Nb2ZrMoO8 (Pmm2), +3% uniaxial strain along [010]; DFT (PBEsol) (remark: doubtful: the cells may be in different spin or electronic states, so their differences needn't come from the stated change); density of states within about 0.4 eV of the Fermi level 0.575 states/eV per atom; spin polarisation near the Fermi level -12.69 %; largest spin moment on one atom 1.580 μB; energy relative to the unstrained cell -14.70 meV/atom
HgZn3Se2Te2 (Pmm2), +1% uniaxial strain along [100]; Stillinger-Weber (force field); energy relative to the unstrained cell 0.521 meV/atom; uniaxial stress, positive in tension 0.614 GPa